First-principles data

borophosphosilicate glass with three B and two P to 14 Si (modelled as Si28B6P4O75), reaction P=O + HF → P(F)-OH of one molecule with one P=O bond, at one 1.45 Å bond picked as typical, with the attacked P bonded to O at 1.45, O at 1.54, O at 1.57 and O at 1.60 Å, and the double bond's O to 1 P, before the molecule comes by r²SCAN+rVV10 (remark: the glass is a bond-switching model) → Bader effective charge of the P being attacked 3.76 e, Bader charge on the O atom of the double bond -1.46 e
PSG with a cation fraction P/(P + Si) of 1/9 (model Si32P4O74), reaction P=O + HF → P(F)-OH of one molecule with one P=O bond, at one 1.45 Å bond picked for a low transition state, with the attacked P bonded to 4 O, and the double bond's O to 1 P, in the product by r²SCAN+rVV10 (remark: the glass is a bond-switching model) → Bader effective charge of the P being attacked 3.80 e, Bader charge on the O atom of the double bond -1.38 e, Bader charge of the molecule-derived F -0.82 e, atoms-in-molecules (AIM) net charge of the transferred hydrogen 0.66 e